Calculated properties

With transition-state theory on rev-vdW-DF2//r2SCAN+rVV10, we obtain for the reaction [C4H9S]* + HfCl4 → Cl* + [C4H9S]HfCl3 at a full inhibitor layer of butanethiol (bound by BuSH + OH* → C4H9S* + H2O; 3.8 per nm²), less one molecule per cell, on OH-covered m-HfO2(-111) (terminal hydroxyls: 2.3 nm⁻², bridging hydroxyls: 2.3 nm⁻²) (10 Pa gas pressure, 1.31 nm² cell) (remark: not checked against measurements; no saddle was found; the adsorbed product is only the whole precursor, with a bridging ligand; the products lie above the transition state; with estimated vibrations) a log10 of the net turnover frequency in s⁻¹ at 150 °C, neglecting competing reactions of -4.0, a log10 of the net turnover frequency in s⁻¹ at 250 °C, neglecting competing reactions of 0.7 and a log10 of the net turnover frequency in s⁻¹ at 350 °C, neglecting competing reactions of 2.2.

Calculations on the reaction MoO2Cl2 → MoO2Cl2* (between the inhibitors) at a full inhibitor layer of 2,2,6,6-tetramethyl-3,5-heptanedione (enol) (bound by Hthd → C11H19O2* + ½ H2; 1.7 per nm²) on bare TiN(100) (1.78 nm² cell, gas at 10 Pa) with transition-state theory on r2SCAN+rVV10 (remark: not checked against measurements; from a constrained structure, not a true saddle; its electronic state is in doubt; the adsorbed precursor is ionized, so this holds only at about one per cell; the top may be a constrained point on the way into the layer; with estimated vibrations) yield a log10 of the net turnover frequency in s⁻¹ at 250 °C, neglecting competing reactions of 4.2, a log10 of the net turnover frequency in s⁻¹ at 400 °C, neglecting competing reactions of 4.2 and a log10 of the net turnover frequency in s⁻¹ at 550 °C, neglecting competing reactions of 4.1.